Calculated properties

Within r2SCAN on HSE06 geometries, a sulfur-vacancy complex in diamond-cubic Ge (at the measured lattice, charge +1, spin 1/2, about Cs symmetry, nucleus: Ge with 4 Ge at 2.44 to 2.47 Å, 4.19 Å from the atom with the most spin, mean of 2 alike) (remark: probably depends on the cell's size; sensitive to the k-mesh; rough, as it's sensitive to the k-mesh; the isotropic part lacks core polarization) is found to have an isotropic ⁷³Ge hyperfine constant of -7.01 MHz and a ⁷³Ge dipolar hyperfine constant T (A∥ = a_iso + 2T) of -2.41 MHz.
Within DD-PBE0 on HSE06 geometries, substitutional cadmium on the germanium site in rutile GeO2 (charge 0, spin 1, about D2h symmetry, nucleus: Ge with 6 O at 1.87 to 1.89 Å, 3.46 Å from the atom with the most spin, mean of 4 alike) (remark: the isotropic part lacks core polarization) is found to have an isotropic ⁷³Ge hyperfine constant of 3.03 MHz and a ⁷³Ge dipolar hyperfine constant T (A∥ = a_iso + 2T) of -0.08 MHz.